Calculated properties

formula	space group	system	theory	remark	result	experiment
antifluorite Li₂Te	-	-	DFT (LDA)	-	hole effective mass mh* harmonically averaged over directions 0.458 m_0	-
InGaSe₂	-	two-dimensional crystal	HSE06+D3(BJ)	-	calculated min. direct gap 2.675 eV	-
Ge4S2SeTe	I-4m2	-	DFT (LDA)	-	heat of formation -0.18 eV/atom	-
Al₅Co₂MnPtIr	Pm	-	TPSS	-	net magnetic moment μ 0.04 μ_B/atom	-
In₃AlAs₃Bi	R3m	-	PET-OMat-S (machine-learned potential)	-	elastic stiffness c44 15.75 GPa; νH 0.317; longitudinal wave velocity of the polycrystalline aggregate 3.535 km/s; transverse sound velocity vt of the polycrystalline aggregate 1.828 km/s; Debye temperature ΘD from the average sound velocity 195.2 K	-
beta-MnO₂	-	+6.75% shear strain between [100] and [001]	DFT-PBEsol	-	average nearest-neighbour interatomic distance 1.848 Å; minimum distance from Mn to its nearest neighbors 1.848 Å; largest Mn–ligand distance in the first coordination shell 1.888 Å	-
ZrTiCu₂	Cm	+1% uniaxial strain along [001]	DFT (LDA)	-	net magnetic moment μ 0.00 μ_B/atom	-
Li₃Zn	Fm-3m	on the lattice of Li3Au	DFT-PBEsol	-	elastic stiffness c44 24.73 GPa; νH 0.348	-
beta-SnSe	-	-	rev-vdW-DF2	-	heat of formation -0.47 eV/atom	formation enthalpy -94.5 kJ/mol (β, 298 K)
GeSiO₄	Cmmm	-	DFT-PBEsol	-	heat of formation -2.22 eV/atom	-
Ru2Pt	R32	-	MACE-MPA-0 (machine-learned potential)	-	mean atomic volume 14.3 Å^3/atom	-
Ge3Si3N8	Cc	-1.2% biaxial strain in the (001) plane	HSE06@PBE	-	calculated min. direct gap 5.027 eV	-
Bi₃Sb₅	R3m	-	DFT-PBE	-	cell length a 8.898 Å; lattice parameter c 11.84 Å; mass density 7.584 g/cm^3; average nearest-neighbour interatomic distance 2.979 Å	-
SrSnHf₂O₆	P4/mmm	-	DFT-PBEsol	-	calculated energy gap 3.00 eV	-
InGa₃As₃Sb	Amm2	-	DFT-PBEsol	-	cell length a 4.155 Å; b-axis length 8.331 Å; lattice parameter c 11.78 Å; mass density 5.461 g/cm^3; average nearest-neighbour interatomic distance 2.492 Å	-
Ge₂Si₃O₁₀	C2	-	MACE-MPA-0 (machine-learned potential)	without LO-TO splitting	highest Γ-point phonon frequency 1084 1/cm	-
Sn3S5Se	P3m1	-	DFT-PBE	-	calculated energy gap 0.77 eV	-
SrZn₂Si₂	P-3m1	-	DFT-PBE	-	heat of formation -0.07 eV/atom	-
KNaNiF₄	Fmm2	+1% biaxial strain in the (110) plane	DFT (r2SCAN)	-	largest K–ligand distance in the first coordination shell 2.822 Å; out-of-plane strain ε⊥ for the (110) orientation -0.839 %	-
VMo₂N₃	P-6m2	-	MACE-MPA-0 (machine-learned potential)	-	elastic stiffness c44 161.5 GPa; νH 0.301; longitudinal wave velocity of the polycrystalline aggregate 8.542 km/s; transverse sound velocity vt of the polycrystalline aggregate 4.560 km/s; Debye temperature ΘD from the average sound velocity 712.4 K	-
CuCo₂O₂S₂	Imma	+1% uniaxial strain along [001], other dimensions held	vdW-DF-cx	doubtful	density of states within about 0.4 eV of the Fermi energy 0.571 states/eV per atom	-
AlRe₃	Fm-3m	-	PET-MAD-S 1.6 (machine-learned potential)	-	VRH shear modulus G 60.35 GPa; VRH Young's modulus 169.1 GPa; elastic stiffness c11 316.5 GPa; elastic stiffness c12 269.1 GPa; elastic stiffness c44 110.6 GPa; νH 0.401	-
SnSi₉	R3m	-	PET-MAD-S 1.6 (machine-learned potential)	-	lowest zone-centre optic mode frequency (negative when imaginary) 56.35 1/cm	-
cubic perovskite SrTaO3	Pm-3m	-	DFT-PBEsol	without LO-TO splitting	highest Γ-point phonon frequency 647 1/cm	-
PbSrHfTiO₆	F-43m	-	DFT (LDA)	-	mean atomic volume 12.6 Å^3/atom	-
t-ZrO₂	-	-	DFT-PBEsol	-	total-energy difference E − E_Pca21 8.87 meV atom⁻¹	-
YbPbS₂	R-3m	-	DFT-PBEsol	-	mean atomic volume 23.7 Å^3/atom	-
InB₅N₆	Amm2	-	HSE06@PBE	-	calculated min. direct gap 2.179 eV	-
AlInO₃	R3c	+1.6% biaxial strain in the (0001) plane	AM05	-	conduction-band effective mass 0.27 m_0	-
SrLi	Pm-3m	-	DFT-PBEsol	-	density of states within about 0.2 eV of the Fermi energy 1.004 states/eV per atom; mean Fermi velocity ⟨vF⟩ 4.988 10⁵ m/s	-
Pb2ZrTiO6	P4/mmm	-	DFT (LDA)	doubtful: it includes the strain energy of another functional's geometry	heat of formation -2.66 eV/atom	-
ScCu3Se3	R-3	-1.5% biaxial strain in the (0001) plane	PET-OMAD-S (machine-learned potential)	-	mean atomic volume 17.4 Å^3/atom	-